First-principles data

According to DFT-r2SCAN, Hf6NTe2 in P2_12_12, No. 18 (NSP calculation) has a formation energy from the elements of -0.83 eV atom⁻¹. According to DFT-r2SCAN, Ti2AuC in P-3m1 has a cell volume per atom of 14.1 Å^3/atom. According to r2SCANh, B2O3 in P-4, No. 81 has a calculated E_g^dir of 7.30 eV, a density of 1.82 g/cm^3 and an E_compound − E_competing phases of 64 meV per atom. When B2O3 (amorphous) is measured, the density is 1.85 g/cm³ (annealed glass). According to DFT-r2SCAN, tetragonal Ge2Lu2O7 has a density of 7.29 g/cm^3 and an E_coh of 6.12 eV atom⁻¹. According to r2SCAN+U, CoVO4 in I41md has a cell volume per atom of 9.2 Å^3/atom. According to DFT-HSE06, CsRbSrSnO4 in I-4 has a cell volume per atom of 22.7 Å^3/atom. According to DFT-r2SCAN, AgBa18F17N6 in P1, No. 1 has a high-frequency dielectric constant ε_∞ (r2SCAN) of 4.26. At the r2SCAN+U level, CoLi2O4Si in Pmn2_1, No. 31 shows a cell volume per atom of 10.1 Å^3/atom. According to DFT-r2SCAN, hexagonal close-packed Rh has a total magnetic moment per atom of 0.00 Bohr magnetons per atom. At the DFT-r2SCAN level, Ag3VO4 in C2/c (remark: no self-trapped carrier was found) shows an E_ST (electron) of 0.00 eV. According to DFT-r2SCAN, Al3Cr4TiO12 in R3 (remark: the magnetic order is undecided) has a maximum local moment m_max of 2.40 μ_B. According to r2SCAN, against HSE06's band edges, interstitial H in MgIr2S4 in Fd-3m has a depth of the donor charge transition level from the CBM of 1.22 eV, an acceptor ionization energy ΔE_A from the valence band edge of 1.05 eV and a deepest defect transition level, from the nearer of the VBM and CBM of 1.05 eV.